Computed values

Interstitial Ti (Ti$_\text{i}$) diffusion in wurtzite ZnO [#186] (q = +4) was studied in HSE (remark: In r2SCAN a form with the displaced host atom further from the guest, or the host further rearranged, lies up to 0.5 eV below the lowest compact form), where its migration barrier in the (0 0 1) plane equals 1.39 eV.
Within CCSD(T) embedded in RPA+, Si migration by the interstitial mechanism in GaP (zinc-blende, charge +2) (remark: The region's orbitals weren't clearly set apart from the rest in both structures, so the two regions may not be alike; The program warned of embedding_orbital_count_uncertain) is found to have a migration barrier in all three dimensions of 0.97 eV.
Within RPA+ on HSE06's orbitals, diffusion of O-site N via O vacancies in bixbyite Sc$_2$O$_3$ (q = -1) (remark: this method missed its lab check) is found to have a migration barrier in all three dimensions of 3.07 eV.
Ag migration by the interstitial mechanism in TiO2 (rutile, charge +1) was studied in CCSD(T) embedded in RPA+ (remark: this method missed its lab check), where its [0 0 1] migration barrier equals 0.37 eV.